DFT results

Calculations on an N vacancy near the interface of pseudomorphic Al0.5Ga0.5N on GaN(0001) (1.0 Å into the Al0.5Ga0.5N from interface 1, the Ga face, (0001), of GaN against Al0.5Ga0.5N, at a site bonded to 1 Al + 3 Ga) with hybrid DFT (HSE06) (remark: one site in one model; this method missed its lab check) yield a transition level above valence band of Al0.5Ga0.5N (+1/0) of 3.49 eV and a transition level below conduction band of Al0.5Ga0.5N (+1/0) of 0.66 eV.